First-principles data

Within HSE06 hybrid DFT, a slab cut parallel to the (001) plane of lithium ytterbium oxide (LiYbO2) (approx. thickness 7 Å, Y instead of the outermost Yb) is found to have a WF of 4.8 eV.